[DFT-r2SCAN] titanium monoselenide (P-6m2, hexagonal): average Bader charge of Ti = 1.29 e, average Bader charge of Se = -1.29 e
[DFT-r2SCAN] LaNiPdAl5 (Imm2, orthorhombic): volume-normalized absorption cross section of a small nanosphere in water (400–700 nm) = 14 μm²/μm³, volume-normalized absorption cross section of a small nanosphere in water (700–1350 nm) = 6.0 μm²/μm³
[DFT-r2SCAN] ordered LaCo2Ga0.5Al0.5 (P-3m1, trigonal): enthalpy of formation = -0.2 eV per atom
[DFT-r2SCAN] Ta2Nb5Pt (I4/mmm): partial DOS of Ta 5d states at EF per eV and Ta atom = 0.45, partial DOS of Nb 4d states at EF per eV and Nb atom = 0.66, partial DOS of Pt 5d states at EF per eV and Pt atom = 0.44